compound; symmetry; case; method; result
BiAlO3; P63/mmc; on the lattice of InAlO3; DFT (PBEsol); "⟨d_NN⟩ 1.876 angstrom; average Bi-site bond length (6 nearest neighbors) 2.241 angstrom"
niobium disulfide; -; isolated sheet; DFT (PBEsol); "⟨d_NN⟩ 2.461 angstrom; thickness d from the bottommost to the topmost atom 3.082 angstrom; lattice parameter along the a axis 3.323 angstrom; average Nb-site bond length (8 nearest neighbors) 2.676 angstrom"
Ca1 O6 Pb1 Ti2; Pmm2; at the lattice parameters of BaCaTi2O6; DFT (PBEsol); "⟨d_NN⟩ 1.993 angstrom; average Pb-site bond length (12 nearest neighbors) 2.852 angstrom"
Br1 Cl4 Na5; R-3m; +2.4% equibiaxial strain in (11-20), other strain components zero; DFT (PBEsol); "⟨d_NN⟩ 2.862 angstrom; shortest center-to-vertex distance in the Br coordination polyhedron 2.959 angstrom; longest Br–X distance (X = first-shell neighbor) 2.982 angstrom"